## HfTi2Fe2OsAl6 (Cm)
PBEsol results
VRH shear modulus G: 60.10 GPa
Hill Young's modulus E_H: 160.8 GPa
frequency of the highest optical mode at Γ in the computed cell: 426.6 1/cm
ΔH_mix relative to HfTi₂Os₃Al₆ (Imm2) and HfTi₂Fe₃Al₆ (Imm2): -4.054 meV atom⁻¹
isotropic Poisson ratio (VRH): 0.337
longitudinal acoustic velocity (polycrystalline average): 5.791 km/s

## MgZnGe2O6 (R3)
PET-OMAD-S (machine-learned potential) results
VRH shear modulus G: 78.39 GPa
Hill Young's modulus E_H: 204.6 GPa
frequency of the highest optical mode at Γ in the computed cell: 678.0 1/cm
ΔH_mix relative to MgGeO₃ (R3̄) and ZnGeO₃ (R3̄): -4.179 meV atom⁻¹
isotropic Poisson ratio (VRH): 0.305
longitudinal acoustic velocity (polycrystalline average): 7.079 km/s

## PtNb (Amm2, orthorhombic)
MACE-MPA-0 (machine-learned potential) results
VRH shear modulus G: 69.26 GPa
Hill Young's modulus E_H: 187.1 GPa
isotropic Poisson ratio (VRH): 0.351
longitudinal acoustic velocity (polycrystalline average): 4.609 km/s
isotropic aggregate V_S: 2.210 km/s
elastic-constant Debye temperature T_D: 288.5 K

## ZrSc7Sn4 (I-42m)
PET-OMat-S (machine-learned potential) results
VRH shear modulus G: 34.64 GPa
Hill Young's modulus E_H: 88.58 GPa
C11: 129.8 GPa
C12: 21.04 GPa
C13: 37.32 GPa
C33: 154.2 GPa

## Li2CdSnBr6 (R3)
PET-MAD-S 1.6 (machine-learned potential) results
VRH shear modulus G: 9.98 GPa
Hill Young's modulus E_H: 26.31 GPa
C11: 38.04 GPa
C12: 18.20 GPa
C13: 16.80 GPa
C33: 37.50 GPa

## Nb₂TaHfC₄ (Cmmm, orthorhombic)
SevenNet-l3i5 (machine-learned potential) results
VRH shear modulus G: 164.0 GPa
Hill Young's modulus E_H: 414.7 GPa
isotropic Poisson ratio (VRH): 0.264
longitudinal acoustic velocity (polycrystalline average): 6.952 km/s
isotropic aggregate V_S: 3.936 km/s
elastic-constant Debye temperature T_D: 575.2 K

## PdHfSi (Pnma, orthorhombic)
PBEsol results
VRH shear modulus G: 102.5 GPa
Hill Young's modulus E_H: 259.7 GPa
isotropic Poisson ratio (VRH): 0.267
longitudinal acoustic velocity (polycrystalline average): 5.412 km/s
isotropic aggregate V_S: 3.050 km/s
elastic-constant Debye temperature T_D: 403.2 K

## AlKRb₂F₆ (P3̄m1, trigonal)
PBEsol results
VRH shear modulus G: 9.57 GPa
Hill Young's modulus E_H: 23.34 GPa
C11: 26.79 GPa
C12: 7.59 GPa
C13: 1.44 GPa

## NiAuY (Imma, orthorhombic)
MACE-MPA-0 (machine-learned potential) results
VRH shear modulus G: 34.44 GPa
Hill Young's modulus E_H: 92.08 GPa
isotropic Poisson ratio (VRH): 0.337
longitudinal acoustic velocity (polycrystalline average): 3.676 km/s
isotropic aggregate V_S: 1.823 km/s
elastic-constant Debye temperature T_D: 230.7 K

## CdRhIrTi (F4̄3m, cubic)
PET-OMat-S (machine-learned potential) results
VRH shear modulus G: 62.89 GPa
Hill Young's modulus E_H: 169.7 GPa
isotropic Poisson ratio (VRH): 0.349
longitudinal acoustic velocity (polycrystalline average): 4.757 km/s
isotropic aggregate V_S: 2.292 km/s
elastic-constant Debye temperature T_D: 305.7 K

## MgCa₂O₃ (P3̄m1, trigonal)
rigid-ion Morse (force field) results
VRH shear modulus G: 63.54 GPa
Hill Young's modulus E_H: 164.0 GPa
C11: 193.5 GPa
C12: 96.61 GPa
C13: 93.12 GPa
C33: 223.0 GPa

## SnSi3CGe3 (P3m1)
SevenNet-0 (machine-learned potential) results
VRH shear modulus G: 32.27 GPa
Hill Young's modulus E_H: 85.13 GPa
C11: 117.2 GPa
C12: 60.00 GPa
C13: 52.51 GPa
C33: 142.1 GPa

## NbScP₂ (R3̄m, rhombohedral)
MACE-MPA-0 (machine-learned potential) results
VRH shear modulus G: 87.22 GPa
Hill Young's modulus E_H: 209.5 GPa
C11: 229.3 GPa
C12: 41.08 GPa
C13: 75.48 GPa
C33: 209.8 GPa

## Sc₃YC₂Se₂ (P3m1, trigonal)
SevenNet-0 (machine-learned potential) results
VRH shear modulus G: 61.83 GPa
Hill Young's modulus E_H: 156.4 GPa
C11: 178.1 GPa
C12: 63.90 GPa
C13: 72.55 GPa
C33: 234.0 GPa

## Bi₂BaS₂O₄ (C2, monoclinic)
PBEsol results
VRH shear modulus G: 23.86 GPa
Hill Young's modulus E_H: 63.03 GPa
frequency of the highest optical mode at Γ in the computed cell: 522.9 1/cm
ΔH_mix relative to BaBi₂O₆ (P3̄1m) and BaBi₂S₆ (P3̄1m): -8.867 meV atom⁻¹
isotropic Poisson ratio (VRH): 0.321
longitudinal acoustic velocity (polycrystalline average): 3.797 km/s

## YAg4In (F-43m)
PBEsol results
VRH shear modulus G: 43.66 GPa
Hill Young's modulus E_H: 114.3 GPa
C11: 144.4 GPa
C12: 77.59 GPa
C44: 52.21 GPa
isotropic Poisson ratio (VRH): 0.309

## lanthanum monoxide (LaO) (Fm3̄m, cubic)
PET-OMAD-S (machine-learned potential) results
VRH shear modulus G: 78.20 GPa
Hill Young's modulus E_H: 196.5 GPa
C11: 256.7 GPa
C12: 73.51 GPa
C44: 70.37 GPa
frequency of the highest optical mode at Γ in the computed cell: 271.2 1/cm

## AlAuTa (P6₃/mmc, hexagonal)
SevenNet-l3i5 (machine-learned potential) results
VRH shear modulus G: 38.01 GPa
Hill Young's modulus E_H: 106.7 GPa
C11: 246.7 GPa
C12: 183.7 GPa
C13: 155.5 GPa
C33: 205.5 GPa

## GaIr₂Nb (I4/mmm, tetragonal)
MACE-MPA-0 (machine-learned potential) results
VRH shear modulus G: 97.64 GPa
Hill Young's modulus E_H: 258.7 GPa
C11: 344.4 GPa
C12: 215.2 GPa
C13: 184.9 GPa
C33: 352.9 GPa

## AlCsSi (P6₃/mmc, hexagonal)
PET-OMat-S+D3(BJ) (machine-learned potential) results
VRH shear modulus G: 19.26 GPa
Hill Young's modulus E_H: 48.06 GPa
C11: 92.27 GPa
C12: 31.95 GPa
C13: 5.14 GPa
C33: 45.05 GPa

## SnSc₂As (R3̄m, rhombohedral)
SevenNet-0 (machine-learned potential) results
VRH shear modulus G: 16.60 GPa
Hill Young's modulus E_H: 46.43 GPa
C11: 91.43 GPa
C12: 65.89 GPa
C13: 64.01 GPa
C33: 119.3 GPa

## Pt₄Ru (R3̄m, rhombohedral)
MACE-MPA-0 (machine-learned potential) results
VRH shear modulus G: 78.69 GPa
Hill Young's modulus E_H: 215.3 GPa
C11: 423.6 GPa
C12: 220.2 GPa
C13: 188.3 GPa
C33: 407.0 GPa

## Sc3YAl2N6 (P-3m1)
PBEsol results
VRH shear modulus G: 138.9 GPa
Hill Young's modulus E_H: 342.2 GPa
C11: 404.2 GPa
C12: 128.8 GPa
C13: 97.76 GPa
C33: 457.0 GPa

## CuHgInTe2S (P1)
PBEsol results
VRH shear modulus G: 19.03 GPa
Hill Young's modulus E_H: 50.95 GPa
frequency of the highest optical mode at Γ in the computed cell: 297.8 1/cm
ΔH_mix relative to CuHgInTe₃ (Cm) and CuHgInS₃ (Cm): 15.87 meV atom⁻¹
isotropic Poisson ratio (VRH): 0.339
longitudinal acoustic velocity (polycrystalline average): 3.437 km/s